Task: estimate the ωB97M-V//ωB97X-D3(BJ) result for gaseous ZnFCl (name: chlorofluorozinc).
Answer: Zn 4s weight in the excess-electron MO of the relaxed anion 59 %, Cl 3p weight in the excess-electron MO of the relaxed anion 12 %, F 2p weight in the excess-electron MO of the relaxed anion 7 %, contribution from outside the free atoms' occupied shells to the extra electron's orbital in the optimised anion 19 % and rms radius of the anion orbital holding the extra electron after geometry relaxation 2.0 Å

Q: What does ωB97M-V//ωB97X-D3(BJ) give for gaseous ZnMe(OiPr) (name: isopropoxo(methyl)zinc) (remark: the ion is at best metastable)?
A: The Zn 4s weight in the excess-electron MO of the relaxed anion is 45 %, the C 2p weight in the excess-electron MO of the relaxed anion is 12 %, the C 2s weight in the excess-electron MO of the relaxed anion is 5 %, the contribution from outside the free atoms' occupied shells to the extra electron's orbital in the optimised anion is 32 % and the rms radius of the anion orbital holding the extra electron after geometry relaxation is 2.4 Å.